Calculated properties

At the r²SCAN level, a molybdenum dopant on a tin site (Mo_Sn) (3-fold site) in Sn3O4 [P2_1/c] (site fraction 1/12) shows a net spin moment of the cell of 2 μB and a largest spin moment on one atom of 1.360 μB.
According to HSE06, a molybdenum dopant on an antimony site (Mo_Sb) in Ba3MnSb2O9 [P-3m1] (site fraction 1/4) (remark: doubtful: the run may have ended in a false, metastable or unconverged electronic or spin state) has a net spin moment of the cell of 9.123 μB.